DFT results

Formula & Case & Method & Remark & Result \\
\hline
subsurface interstitial S under the Si-terminated tetragonal WSi2(112) surface & 1.2 S atoms/nm², most stable site 2.15 to 4.3 Å deep & RPBE on rescaled rev-vdW-DF2 geometries & the same calculation in rev-vdW-DF2 missed its lab check on pure metals; metastable, as a structure with a displaced host atom lies over 1 eV lower & energy of absorption of sulfur with respect to gaseous H$_{2}$S minus H$_{2}$ (negative when exothermic) 5.93 eV; energy relative to the adsorbed state S* 6.85 eV \\
amorphous In-Zn oxide (In:Zn = 2:1) & O atom (neighbours In at 2.12 Å (which has 5 O), In at 2.13 Å (5 O), In at 2.42 Å (5 O), In at 2.49 Å (6 O); 2.44 Å from the defect) at an O vacancy (charge +2; the missing O was bonded to 4 In; nearest metals In at 2.4 Å, In at 2.4 Å, In at 2.7 Å, In at 2.9 Å and Zn at 3.6 Å) & LAK ΔSCF on r²SCAN geometries & not checked against measurements; a learned potential made the glass; without the cell's charged background, about 0.2 eV higher per unit of positive charge & O 1s BE shift vs. mean O BE of the defect-free film 0.09 eV \\
amorphous HfO$_{2}$ bearing 6.7 OH groups per square nanometer & Cl atom (bonded to Nb; Cl-Nb 2.31 Å) of intact adsorbed NbCl5, coverage 0.84 per nm² & HSE06 ΔSCF on r²SCAN+rVV10 geometries & its lab check passed, but had no case like this; one small patch, and a learned potential made the glass; a bond of the surface opens & Cl 2p3/2 binding energy (referenced to the vacuum level of the adsorbate-free surface, calibrated to one measured line) 203.68 eV \\
reaction Ir(MeCp)(cod)* → Ir(cod)* + (MeCp)* on Ir(211) precovered with 5.5 H per nm² & 1.82 nm² cell, cod: 1,5-cyclooctadiene & rev-vdW-DF2 & this method missed its lab check on clean surfaces' barriers; an adsorbate's ring lies on the surface, and has nearly left its metal & activation energy (E$_{a}$) relative to the adsorbed reactant state 0.00 eV \\
O/Ru(0001) at θ = 1/4 ML, hcp hollow sites, (2×2) & band of the symmetric W-F stretch of F bonded to W (one mode per cell) at the reacting site after the step WF6 → WF5* + F*, 1.0 nm² cell & rev-vdW-DF2 & the product may have lower forms & mean length of the bonds involved in the stretch 1.847 angstrom \\
amorphous In-Ga-Zn-O (In:Ga:Zn = 1:1:2) & Ga atom (neighbours O at 1.82, 1.83, 1.84 and 1.98 Å; nearest metal Ga at 2.78 Å; 1.79 Å from the defect) at an O vacancy (charge +2; the missing O was bonded to 1 In and 2 Ga; nearest metals Ga at 1.8 Å, In at 2.4 Å, Ga at 2.7 Å, Ga at 3.2 Å and In at 3.6 Å) & r²SCAN ΔSCF & not checked against measurements; a learned potential made the glass; without the cell's charged background, about 0.2 eV higher per unit of positive charge & Ga 2p BE shift vs. mean Ga BE of the defect-free film 0.62 eV \\
pristine Co(0001) & ordered monolayer of the amine C10H6F17N (R-NH2 → RNH2*, R = 1H,1H,2H,2H-perfluorodecyl), 3.81 molecules per nm², 2 per cell & rev-vdW-DF2 & not checked against measurements; uncertain by about 0.2 μB & coating-induced spin moment change of the ferromagnetic slab -0.4 μB per molecule \\
second transition state in the aqueous cleavage of the Si-O bond of Si(OSiH3)(CH3)2-OSiH3 (a cluster model of a low-k organosilicate) by F⁻ with NH4⁺ & 3 further explicit waters, etchant at 1 mol/L, its parts already together, associative path; at this point: Si-O breaks & ωB97M-V/SMD//B3LYP-D4 & - & Wiberg index of the scissile Si–O bond to the leaving group 0.18; IAO atomic charge at the Si centre 1.72 e; leaving O atom charge (IAO) -1.02 e \\